{"compound": "(101) surface of α-cristobalite SiO₂ at a coverage of 4.9 NH₂ nm⁻²", "system": "reaction N-H* + AlMe3 → N-AlMe2* + CH4 (first ligand exchange), A_cell = 1.63 nm²", "method": "HSE06-D3(BJ)//r2SCAN+rVV10", "remark": "the surface is metastable, as it has a lower form", "calculated gap of the thin slab with its surface states (before the step) [eV]": 6.05, "highest occupied level of the slab (before the step, relative to vacuum) [eV]": -6.70, "lowest unoccupied level of the slab (before the step, relative to vacuum) [eV]": -0.64, "calculated gap of the thin slab with its surface states (at the transition state) [eV]": 5.47, "calculated gap of the thin slab with its surface states (after the step, with any gaseous product gone) [eV]": 5.90, "highest occupied level of the slab (after the step, with any gaseous product gone, relative to vacuum) [eV]": -6.73}
{"compound": "Si(110) with a monolayer of H (one on each outermost Si atom)", "system": "etch step (*Si)(*SiH)2SiF + HF(g) + H2O(g) → (*SiH)2SiF2 + *SiH + H2O(g) (HF breaking the Si-Si back bond, with H2O as the proton's relay), A_cell = 1.25 nm²", "method": "HSE06-D3(BJ)//r2SCAN+rVV10", "remark": "its k-points omit Γ, so the gap may be too wide", "calculated gap of the thin slab with its surface states (before the step) [eV]": 2.51, "highest occupied level of the slab (before the step, relative to vacuum) [eV]": -5.69, "lowest unoccupied level of the slab (before the step, relative to vacuum) [eV]": -3.18, "calculated gap of the thin slab with its surface states (after the step, with any gaseous product gone) [eV]": 2.55, "highest occupied level of the slab (after the step, with any gaseous product gone, relative to vacuum) [eV]": -5.94, "lowest unoccupied level of the slab (after the step, with any gaseous product gone, relative to vacuum) [eV]": -3.40}